Calculated properties

tetragonal LaCu4(1 0 0) (I-4m2)
functional: the study of adsorption in HSE06+D4 (starting from r2SCAN's structures)
adsorption energy ΔE_H calculated with HSE06+D4: -1.03 eV

CaTh3As4 (Pm-3m), (100) surface
functional: the study of adsorption in HSE06+D4 (starting from r2SCAN's structures)
adsorption energy ΔE_H calculated with HSE06+D4: 0.17 eV
adsorption energy ΔE_N calculated with HSE06+D4: -0.33 eV
HSE06-D4 adsorption energy of H relative to that of N: 0.50 eV

tetragonal Zr2CuSb3(0 0 1) (P-4m2)
functional: the study of adsorption in HSE06+D4 (starting from r2SCAN's structures)
adsorption energy ΔE_H calculated with HSE06+D4: -0.25 eV

AgPSe (Pnma), (100) surface
functional: the study of adsorption in HSE06+D4 (starting from r2SCAN's structures)
adsorption energy ΔE_H calculated with HSE06+D4: 0.66 eV

Ti9C2N4 (P-3c1), (10-12) surface
functional: the study of adsorption in HSE06+D4 (starting from r2SCAN's structures)
adsorption energy ΔE_H calculated with HSE06+D4: -1.34 eV
adsorption energy ΔE_N calculated with HSE06+D4: -2.39 eV
HSE06-D4 adsorption energy of H relative to that of N: 1.06 eV

monoclinic Ti5NbC3(0 1 0) (C2/m)
functional: the study of adsorption in HSE06+D4 (starting from r2SCAN's structures)
adsorption energy ΔE_H calculated with HSE06+D4: -1.36 eV
adsorption energy ΔE_N calculated with HSE06+D4: -2.83 eV
HSE06-D4 adsorption energy of H relative to that of N: 1.47 eV

cubic BiRhSe(1 0 0) (P213)
functional: the study of adsorption in HSE06+D4 (starting from r2SCAN+rVV10's structures)
remark: at this coverage
adsorption energy ΔE_H calculated with HSE06+D4: -0.18 eV

monoclinic Ta2NiAs(1 0 0) (P21/m)
functional: the study of adsorption in HSE06+D4 (starting from r2SCAN's structures)
adsorption energy ΔE_H calculated with HSE06+D4: -0.93 eV

AgInTe2 (I-42d), (110) surface, slab: large
functional: the study of adsorption in HSE06+D4 (starting from r2SCAN's structures)
remark: at this coverage
adsorption energy ΔE_H calculated with HSE06+D4: 1.00 eV

delta′-niobium nitride(10-10) (P63/mmc)
functional: the study of adsorption in HSE06+D4 (starting from r2SCAN's structures)
adsorption energy ΔE_H calculated with HSE06+D4: -1.11 eV
adsorption energy ΔE_S calculated with HSE06+D4: -3.18 eV
HSE06-D4 adsorption energy of H relative to that of S: 2.07 eV

monoclinic TiV2C3(1 3 1) (C2/m)
functional: the study of adsorption in HSE06+D4 (starting from r2SCAN's structures)
adsorption energy ΔE_H calculated with HSE06+D4: -0.10 eV
adsorption energy ΔE_N calculated with HSE06+D4: -0.03 eV
HSE06-D4 adsorption energy of H relative to that of N: -0.07 eV

rhombohedral Zr2PSe2(0001) (R-3m)
functional: the study of adsorption in HSE06+D4 (starting from r2SCAN's structures)
adsorption energy ΔE_H calculated with HSE06+D4: 0.85 eV

monoclinic Cu2CdGeSe3S(0 1 0) (Cm)
functional: the study of adsorption in HSE06+D4 (starting from r2SCAN+rVV10's structures)
remark: at this coverage
adsorption energy ΔE_H calculated with HSE06+D4: 0.70 eV

tetragonal Al2SiTe(1 1 0) (I-42d)
functional: the study of adsorption in HSE06+D4 (starting from r2SCAN's structures)
adsorption energy ΔE_H calculated with HSE06+D4: -0.18 eV

Cu23Ag17 (P1), (001) surface
functional: the study of adsorption in HSE06+D4 (starting from r2SCAN's structures)
remark: on one of two sides that nearly tie
adsorption energy ΔE_H calculated with HSE06+D4: -0.31 eV
HSE06-D4 adsorption energy of H relative to that of S: 1.19 eV

orthorhombic Mg2ZnO3(1 1 0) (Cmc21)
functional: the study of adsorption in HSE06+D4 (starting from r2SCAN's structures)
remark: at this coverage
adsorption energy ΔE_H calculated with HSE06+D4: 0.766 eV

Hf4CN3 (R-3m), (01-18) surface
functional: the study of adsorption in HSE06+D4 (starting from r2SCAN's structures)
adsorption energy ΔE_H calculated with HSE06+D4: -0.63 eV

Fe2P-type Pd2Ge(11-21)
functional: the study of adsorption in HSE06+D4 (starting from r2SCAN's structures)
adsorption energy ΔE_H calculated with HSE06+D4: -0.68 eV

delafossite AgScO2(01-12) (R-3m)
functional: the study of adsorption in HSE06+D4 (starting from r2SCAN's structures)
adsorption energy ΔE_H calculated with HSE06+D4: 0.372 eV

rhombohedral GaSiTe(0001) (R-3m)
functional: the study of adsorption in HSE06+D4 (starting from r2SCAN's structures)
adsorption energy ΔE_H calculated with HSE06+D4: 1.90 eV

hexagonal copper(II) selenide(0001)
functional: the study of adsorption in HSE06+D4 (starting from r2SCAN's structures)
adsorption energy ΔE_H calculated with HSE06+D4: 0.55 eV

BiCuP2S6 (R-3), (0001) surface
functional: the study of adsorption in HSE06+D4 (starting from r2SCAN+rVV10's structures)
adsorption energy ΔE_H calculated with HSE06+D4: 1.28 eV

triclinic Cu2C3S3(1 1 0) (P-1)
functional: the study of adsorption in HSE06+D4 (starting from r2SCAN's structures)
adsorption energy ΔE_H calculated with HSE06+D4: -0.42 eV

tetragonal Cd5OS4(1110) (I-4m2)
functional: the study of adsorption in HSE06+D4 (starting from r2SCAN's structures)
remark: at this coverage
adsorption energy ΔE_H calculated with HSE06+D4: -0.33 eV